| Formula | Space group | Functional | Result |
|---|---|---|---|
| In2SnO5 | Pnma | HSE06 | calculated E_g^dir 2.65 eV; calculated E_gap with SO coupling 2.51 eV; calculated minimum direct band gap with spin-orbit coupling 2.65 eV |
| Cs2 Np1 O2 Se2 | #12 | HSE06 | calculated E_g^dir 1.66 eV |
| Ca1 P2 Sr2 | #36 | HSE06 | calculated E_g^dir 2.11 eV; calculated E_gap with SO coupling 2.11 eV |
| Ga2 S2 Se1 | #9 | HSE06 | calculated E_g^dir 2.21 eV; calculated E_gap with SO coupling 2.20 eV |